First-principles data

compound; space group; case; method; remark; result; experiment
stannite-type Cu2CdSnS4; -; copper-site silver (AgCu), substitution level 1/8; GW (G0W0 from HSE06); doubtful; theoretical widest gap near the Fermi level 0.732 eV; undoped Cu2CdSnS4 (I-42m): band gap = 1.37 eV
RbSb2Se4; P-1; -; HISS+SOC; -; theoretical band gap 2.0 eV; -
rutile SnO2; P42/mnm; -; evGW0@r²SCAN; -; theoretical band gap 3.2 eV; band gap = 3.6 eV (bulk)
Co3Cu2; R-3m; (10-11) slab, slab thickness = 6.4 Å; MACE-MPA-0 (machine-learned potential); -; surface energy 2.0 J/m²; -